First-principles data

Crystal & Symmetry & Theory & Result \\
\hline
Ni$_2$AuAg$_3$ & #123 & PBEsol & c$_{13}$ 142.7 GPa; c$_{33}$ 168.8 GPa; c$_{44}$ 67.92 GPa; maximum atom-resolved spin moment 0.184 Bohr magnetons; Poisson's ratio (Voigt–Reuss–Hill average) 0.375; longitudinal wave speed c$_L$ in a polycrystal 4.178 km/s \\
Mg$_3$CdZn$_2$O$_6$ & #156 & PBEsol & c$_{13}$ 94.92 GPa; c$_{33}$ 170.6 GPa; c$_{44}$ 30.66 GPa; Poisson's ratio (Voigt–Reuss–Hill average) 0.369; longitudinal wave speed c$_L$ in a polycrystal 6.076 km/s; speed of sound (shear waves, polycrystal) 2.765 km/s \\
Y$_2$SeH$_4$ & #166 & HSEsol & c$_{13}$ 32.04 GPa; c$_{33}$ 192.1 GPa; c$_{44}$ 52.56 GPa; Poisson's ratio (Voigt–Reuss–Hill average) 0.206; longitudinal wave speed c$_L$ in a polycrystal 5.939 km/s; speed of sound (shear waves, polycrystal) 3.612 km/s \\
LiMgP & #186 & PBEsol & c$_{13}$ 25.34 GPa; c$_{33}$ 62.89 GPa; c$_{44}$ 28.08 GPa; Poisson's ratio (Voigt–Reuss–Hill average) 0.245; longitudinal wave speed c$_L$ in a polycrystal 6.773 km/s; speed of sound (shear waves, polycrystal) 3.934 km/s \\
BaZrWO6 & P312 & HSE06 & c$_{13}$ 46.61 GPa; c$_{33}$ 92.77 GPa; c$_{44}$ 28.52 GPa; Poisson's ratio (Voigt–Reuss–Hill average) 0.323; longitudinal wave speed c$_L$ in a polycrystal 4.883 km/s; speed of sound (shear waves, polycrystal) 2.498 km/s \\
YPdAuAg & #119 & PBEsol & c$_{13}$ 106.6 GPa; c$_{33}$ 183.4 GPa; c$_{44}$ 57.20 GPa; isotropically averaged Drude plasma energy 4.551 eV; free-carrier plasma energy in the ab plane 4.762 eV; c-axis unscreened plasma energy 4.098 eV \\
Ag$_2$ZnI$_4$ & #82 & HSE06 & c$_{13}$ 9.48 GPa; c$_{33}$ 16.44 GPa; c$_{44}$ 7.93 GPa; Poisson's ratio (Voigt–Reuss–Hill average) 0.287; longitudinal wave speed c$_L$ in a polycrystal 2.079 km/s; speed of sound (shear waves, polycrystal) 1.136 km/s \\
VIr2Zn & P4/mmm & PBEsol & c$_{13}$ 214.6 GPa; c$_{33}$ 290.9 GPa; c$_{44}$ 138.5 GPa; Poisson's ratio (Voigt–Reuss–Hill average) 0.318; longitudinal wave speed c$_L$ in a polycrystal 5.039 km/s; speed of sound (shear waves, polycrystal) 2.602 km/s \\
KInS$_2$ & #119 & PBEsol & c$_{13}$ 17.65 GPa; c$_{33}$ 60.30 GPa; c$_{44}$ 12.62 GPa; Poisson's ratio (Voigt–Reuss–Hill average) 0.310; longitudinal wave speed c$_L$ in a polycrystal 3.908 km/s; speed of sound (shear waves, polycrystal) 2.051 km/s \\
KGeAs & #160 & SG4 & c$_{13}$ 15.22 GPa; c$_{33}$ 61.57 GPa; c$_{44}$ 19.93 GPa; Poisson's ratio (Voigt–Reuss–Hill average) 0.228; longitudinal wave speed c$_L$ in a polycrystal 4.123 km/s; speed of sound (shear waves, polycrystal) 2.449 km/s \\
Zn2ScAl3O8 & R-3m & PBEsol & c$_{13}$ 107.7 GPa; c$_{33}$ 375.0 GPa; c$_{44}$ 82.17 GPa; Poisson's ratio (Voigt–Reuss–Hill average) 0.284; longitudinal wave speed c$_L$ in a polycrystal 8.263 km/s; speed of sound (shear waves, polycrystal) 4.539 km/s \\
Co$_2$WAl & #123 & PBEsol & c$_{13}$ 174.1 GPa; c$_{33}$ 368.8 GPa; c$_{44}$ 186.8 GPa; Poisson's ratio (Voigt–Reuss–Hill average) 0.254; longitudinal wave speed c$_L$ in a polycrystal 6.241 km/s; speed of sound (shear waves, polycrystal) 3.583 km/s \\